Computed values

Task: estimate the DFT (PBEsol) result for NaMgAsI6 in P312, trigonal.
Answer: lowest ω_opt(Γ) (< 0 if imaginary) 28.24 cm-1, average high-frequency dielectric constant 5.610, directionally averaged long-wavelength refractive index 2.369 and extraordinary minus ordinary refractive index -0.219

Task: estimate the SevenNet-0 (machine-learned potential) result for Cs3Na6SbAs2O12 in I222, orthorhombic.
Answer: lowest ω_opt(Γ) (< 0 if imaginary) 50.98 cm-1

Task: estimate the MACE-MPA-0 (machine-learned potential) result for YMn2B2 in I4/mmm, tetragonal.
Answer: lowest ω_opt(Γ) (< 0 if imaginary) 163.6 cm-1

Task: estimate the PET-OMat-S (machine-learned potential) result for La4Zn4InGa3 in Pm, monoclinic.
Answer: lowest ω_opt(Γ) (< 0 if imaginary) 57.71 cm-1

Q: What does SevenNet-0 (machine-learned potential) give for BaCa2Ga4 in Immm, orthorhombic?
A: The lowest ω_opt(Γ) (< 0 if imaginary) is 49.13 cm-1.

Task: estimate the DFT (PBEsol) result for BeZnSeTe in R3m, rhombohedral.
Answer: lowest ω_opt(Γ) (< 0 if imaginary) 60.85 cm-1

Task: estimate the DFT (PBEsol) result for KHgS in C2/m.
Answer: lowest ω_opt(Γ) (< 0 if imaginary) 47.52 cm-1

Task: estimate the PET-OMat-S (machine-learned potential) result for CaFePdGe2 in I-4m2 (remark: not the ground state).
Answer: lowest ω_opt(Γ) (< 0 if imaginary) 110.4 cm-1

Q: What does HISS give for CrOs3 in Pmmn?
A: The lowest ω_opt(Γ) (< 0 if imaginary) is 100.1 cm-1.

Q: What does MACE-MPA-0 (machine-learned potential) give for La6O6SeS2 in P-31m, trigonal?
A: The lowest ω_opt(Γ) (< 0 if imaginary) is 86.52 cm-1.

Task: estimate the MACE-MPA-0 (machine-learned potential) result for Mn2Al2Si in P-3m1, trigonal.
Answer: lowest ω_opt(Γ) (< 0 if imaginary) 110.2 cm-1

Task: estimate the HISS result for Mg4PdHg2 in R-3m.
Answer: lowest ω_opt(Γ) (< 0 if imaginary) 46.20 cm-1